Calculated properties

When Ga₂VCl₈ [C2/c, No. 15] is calculated with r2SCAN+U+rVV10, the electron density of states mass is 0.66 m_e, the effective density of conduction states at 300 K is 1.3e+19 per cm³, the distance to the next conduction band of its spin is 0.40 eV, the hole mass is 48 m_e, the hole density of states mass is 18 m_e and the effective density of valence states at 300 K is 1.9e+21 per cm³. When C16H12Cl2CoN8 [P-1] is calculated with r2SCAN+rVV10, the electron density of states mass is 3.3 m_e, the effective density of conduction states at 300 K is 1.5e+20 per cm³, the distance to the next conduction band of its spin is 0.92 eV, the distance to the conduction bottom of the other spin is 0.97 eV, the hole mass is 3.5 m_e and the hole density of states mass is 4.8 m_e. We ran r2SCAN meta-GGA on LaCu7O12 [Im-3] and found that its electron density of states mass is 9.0 m_e, its effective density of conduction states at 300 K is 6.8e+20 per cm³, its distance to the next conduction band of its spin is 0.00 eV, its hole mass is 1.2 m_e, its hole density of states mass is 2.8 m_e and its effective density of valence states at 300 K is 1.2e+20 per cm³. We ran r2SCAN meta-GGA on Ag4MgF6 [P4/mnc] and found that its electron density of states mass is 0.47 m_e, its effective density of conduction states at 300 K is 8.1e+18 per cm³, its distance to the next conduction band is 2.84 eV, its hole mass is 5.4 m_e, its hole density of states mass is 7.4 m_e and its effective density of valence states at 300 K is 5e+20 per cm³. We ran r2SCAN meta-GGA on Ag₂BiAlS₄ [Pmn2₁, No. 31] and found that its electron density of states mass is 0.96 m_e, its effective density of conduction states at 300 K is 2.4e+19 per cm³, its distance to the next conduction band is 0.00 eV, its hole mass is 0.94 m_e, its hole density of states mass is 1.4 m_e and its effective density of valence states at 300 K is 4e+19 per cm³. When KTlUCl₆ [P3̄1c, No. 163] is calculated with r2SCAN+U, the electron density of states mass is 15 m_e, the effective density of conduction states at 300 K is 1.4e+21 per cm³, the distance to the next conduction band of its spin is 0.00 eV, the distance to the conduction bottom of the other spin is 0.93 eV, the hole mass is 13 m_e and the hole density of states mass is 5.8 m_e. When C12H8CuN4O2 [P-1] is calculated with r2SCAN+rVV10, the electron density of states mass is 9.2 m_e, the effective density of conduction states at 300 K is 7e+20 per cm³, the distance to the next conduction band of its spin is 0.00 eV, the distance to the conduction bottom of the other spin is 0.33 eV, the hole mass is 17 m_e and the hole density of states mass is 7.8 m_e. We ran r2SCAN meta-GGA on Li₂BaZrF₈ [I4̄, No. 82] and found that its electron density of states mass is 23 m_e, its effective density of conduction states at 300 K is 2.8e+21 per cm³, its distance to the next conduction band is 1.05 eV, its hole mass is 8.0 m_e, its hole density of states mass is 11 m_e and its effective density of valence states at 300 K is 9.2e+20 per cm³. When TlMnTiTe₃ [P2₁/m, No. 11] is calculated with r2SCAN+rVV10, the electron density of states mass is 3.3 m_e, the effective density of conduction states at 300 K is 1.5e+20 per cm³, the distance to the next conduction band of its spin is 0.00 eV, the hole mass is 1.5 m_e, the hole density of states mass is 3.5 m_e and the effective density of valence states at 300 K is 1.7e+20 per cm³. When Pb₅I₂F₈ [R3m, No. 160] is calculated with r2SCAN+rVV10, the electron density of states mass is 5.8 m_e, the effective density of conduction states at 300 K is 3.5e+20 per cm³, the distance to the next conduction band is 0.61 eV, the hole mass is 1.8 m_e, the hole density of states mass is 3.0 m_e and the effective density of valence states at 300 K is 1.3e+20 per cm³. When Cs2KZrF6 [R-3] is calculated with r2SCAN meta-GGA, the electron density of states mass is 1.2 m_e, the effective density of conduction states at 300 K is 3.3e+19 per cm³, the distance to the next conduction band of its spin is 0.00 eV, the hole density of states mass is 22 m_e and the effective density of valence states at 300 K is 2.5e+21 per cm³. We ran r2SCAN+rVV10 on K₃Sc₃NpS₈ [R3̄m, No. 166] and found that its electron density of states mass is 7.4 m_e, its effective density of conduction states at 300 K is 5.1e+20 per cm³, its distance to the next conduction band of its spin is 0.05 eV, its hole mass is 8.3 m_e, its hole density of states mass is 7.9 m_e and its effective density of valence states at 300 K is 5.6e+20 per cm³. When La₂YScS₆ [P2₁/c, No. 14] is calculated with r2SCAN meta-GGA, the electron density of states mass is 1.5 m_e, the effective density of conduction states at 300 K is 4.7e+19 per cm³, the distance to the next conduction band is 0.06 eV, the hole mass is 0.64 m_e, the hole density of states mass is 0.80 m_e and the effective density of valence states at 300 K is 1.8e+19 per cm³. We ran r2SCAN meta-GGA on ordered Cs₀.₅K₁.₅AuH₃ [P3̄m1, No. 164] and found that its electron density of states mass is 0.81 m_e, its effective density of conduction states at 300 K is 1.8e+19 per cm³, its distance to the next conduction band is 1.53 eV, its hole mass is 2.2 m_e, its hole density of states mass is 3.8 m_e and its effective density of valence states at 300 K is 1.9e+20 per cm³. When CuScSe₂ [C2/m, No. 12] is calculated with r2SCAN meta-GGA, the electron density of states mass is 2.6 m_e, the effective density of conduction states at 300 K is 1.1e+20 per cm³, the distance to the next conduction band is 0.16 eV, the hole mass is 0.60 m_e, the hole density of states mass is 0.65 m_e and the effective density of valence states at 300 K is 1.3e+19 per cm³. We ran r2SCAN+rVV10 on C₁₁H₉N₅S [P1̄, No. 2] and found that its electron density of states mass is 11 m_e, its effective density of conduction states at 300 K is 9.5e+20 per cm³, its distance to the next conduction band is 0.19 eV, its hole mass is 12 m_e, its hole density of states mass is 10 m_e and its effective density of valence states at 300 K is 8e+20 per cm³. When C₆H₁₆F₄N₂Si [P2₁, No. 4] is calculated with r2SCAN+rVV10, the electron density of states mass is 1.4 m_e, the effective density of conduction states at 300 K is 4.3e+19 per cm³, the distance to the next conduction band is 0.25 eV, the hole mass is 4.2 m_e, the hole density of states mass is 4.3 m_e and the effective density of valence states at 300 K is 2.3e+20 per cm³. We ran r2SCAN+U on LiNbO3-type NiTiO₃ and found that its electron density of states mass is 10 m_e, its effective density of conduction states at 300 K is 8.3e+20 per cm³, its distance to the next conduction band of its spin is 0.08 eV, its hole mass is 4.4 m_e, its hole density of states mass is 17 m_e and its effective density of valence states at 300 K is 1.7e+21 per cm³. We ran r2SCAN meta-GGA on Sr₆PN₂F₃ [C2/m, No. 12] and found that its electron density of states mass is 0.39 m_e, its effective density of conduction states at 300 K is 6.1e+18 per cm³, its distance to the next conduction band is 1.59 eV, its hole mass is 5.8 m_e, its hole density of states mass is 5.2 m_e and its effective density of valence states at 300 K is 3e+20 per cm³. We ran r2SCAN+U on FeCrO₃ [R3̄, No. 148] and found that its electron density of states mass is 8.5 m_e, its effective density of conduction states at 300 K is 6.3e+20 per cm³, its distance to the next conduction band of its spin is 0.00 eV, its distance to the conduction bottom of the other spin is 2.01 eV, its hole mass is 3.9 m_e and its hole density of states mass is 7.1 m_e. When NiInF6 [P-1] is calculated with r2SCAN+U, the electron density of states mass is 7.3 m_e, the effective density of conduction states at 300 K is 5e+20 per cm³, the distance to the next conduction band of its spin is 4.82 eV, the distance to the conduction bottom of the other spin is 1.50 eV, the hole mass is 2.4 m_e and the hole density of states mass is 1.8 m_e. We ran r2SCAN+rVV10 on BaUNpS₆ [P3̄1c, No. 163] and found that its electron density of states mass is 15 m_e, its effective density of conduction states at 300 K is 1.5e+21 per cm³, its distance to the next conduction band of its spin is 0.07 eV, its hole mass is 23 m_e, its hole density of states mass is 13 m_e and its effective density of valence states at 300 K is 1.2e+21 per cm³. We ran r2SCAN+U on Ac₂ScCrO₆ [P2₁/c, No. 14] and found that its electron density of states mass is 1.8 m_e, its effective density of conduction states at 300 K is 6.1e+19 per cm³, its distance to the next conduction band of its spin is 0.01 eV, its hole mass is 5.1 m_e, its hole density of states mass is 6.4 m_e and its effective density of valence states at 300 K is 4e+20 per cm³. When Li₂CaHfF₈ [I4̄, No. 82] is calculated with r2SCAN meta-GGA, the electron density of states mass is 28 m_e, the effective density of conduction states at 300 K is 3.8e+21 per cm³, the distance to the next conduction band is 0.91 eV, the hole mass is 9.7 m_e, the hole density of states mass is 20 m_e and the effective density of valence states at 300 K is 2.3e+21 per cm³. When Li3Dy2HoSe6 [C2/m] is calculated with r2SCAN meta-GGA, the electron density of states mass is 1.1 m_e, the effective density of conduction states at 300 K is 3.1e+19 per cm³, the distance to the next conduction band is 0.57 eV, the hole mass is 0.77 m_e, the hole density of states mass is 2.1 m_e and the effective density of valence states at 300 K is 7.9e+19 per cm³. We ran r2SCAN+rVV10 on C₉H₁₀ClN₃O [P1̄, No. 2] and found that its electron density of states mass is 7.4 m_e, its effective density of conduction states at 300 K is 5.1e+20 per cm³, its distance to the next conduction band is 0.24 eV, its hole mass is 7.1 m_e, its hole density of states mass is 8.8 m_e and its effective density of valence states at 300 K is 6.5e+20 per cm³. When Fe₃O₄F₂ [C2/m, No. 12] is calculated with r2SCAN+U, the electron density of states mass is 1.1 m_e, the effective density of conduction states at 300 K is 3.1e+19 per cm³, the distance to the next conduction band of its spin is 1.27 eV, the distance to the conduction bottom of the other spin is 0.05 eV, the hole mass is 1.2 m_e and the hole density of states mass is 1.7 m_e. We ran r2SCAN+rVV10 on PtAl2Br4Cl4 [C2/m] and found that its electron density of states mass is 10 m_e, its effective density of conduction states at 300 K is 8.2e+20 per cm³, its distance to the next conduction band is 2.76 eV, its hole mass is 6.2 m_e, its hole density of states mass is 11 m_e and its effective density of valence states at 300 K is 9.7e+20 per cm³. We ran r2SCAN+rVV10 on Na₃Mg₂PaTe₆ [C2/m, No. 12] and found that its electron density of states mass is 26 m_e, its effective density of conduction states at 300 K is 3.3e+21 per cm³, its distance to the next conduction band is 0.12 eV, its hole mass is 0.89 m_e, its hole density of states mass is 1.9 m_e and its effective density of valence states at 300 K is 6.8e+19 per cm³. When K₂CuSbCl₆ [P1, No. 1] is calculated with r2SCAN+rVV10, the electron density of states mass is 2.0 m_e, the effective density of conduction states at 300 K is 7e+19 per cm³, the distance to the next conduction band is 0.51 eV, the hole mass is 3.4 m_e, the hole density of states mass is 5.4 m_e and the effective density of valence states at 300 K is 3.1e+20 per cm³. We ran r2SCAN meta-GGA on La₅MgRe₃O₁₆ [P1̄, No. 2] and found that its electron density of states mass is 15 m_e, its effective density of conduction states at 300 K is 1.5e+21 per cm³, its distance to the next conduction band of its spin is 0.00 eV, its hole mass is 24 m_e, its hole density of states mass is 8.7 m_e and its effective density of valence states at 300 K is 6.4e+20 per cm³. When monoclinic CsHSO₄ is calculated with r2SCAN meta-GGA, the electron density of states mass is 0.50 m_e, the effective density of conduction states at 300 K is 8.8e+18 per cm³, the distance to the next conduction band is 1.35 eV, the hole mass is 39 m_e, the hole density of states mass is 20 m_e and the effective density of valence states at 300 K is 2.3e+21 per cm³.